* LaFCl₂ (R3m), under uniaxial strain of +1.5% in the [11̄00] direction: rSCAN theoretical band gap 4.74 eV
* ordered TaNiGe₀.₅Si₀.₅ (Pmc2₁): HSE06 hybrid DFT theoretical band gap 0.00 eV
* Co2AgCu (Cm): HSEsol theoretical band gap 0.00 eV
* MnCo₂Pd₄Pt (Fmm2): DFT (PBEsol) theoretical band gap 0.00 eV
* Mn₃Fe₂Ni₂ (Imm2): r2SCAN meta-GGA theoretical band gap 0.00 eV
* C₁₆H₁₂N₈Se₂ (P1̄): r2SCAN+D3(BJ)-ATM theoretical band gap 2.10 eV
* SnSTe (Aem2): BEEF-vdW theoretical band gap 0.00 eV
* C2N2S2Se (Pnma), at 1 GPa: DFT-LDA theoretical band gap 1.79 eV
* ordered In₀.₅Al₀.₅Se (P4/mmm): HSE06 hybrid DFT theoretical band gap 0.00 eV
* C₄H₆O₂ (P2₁/c): r2SCAN+D3(BJ) theoretical band gap 5.46 eV
* nickel(II) orthosilicate spinel: revM06 theoretical band gap 7.40 eV
* BaAg2IrF8 (P2/m): optPBE-vdW theoretical band gap 0.00 eV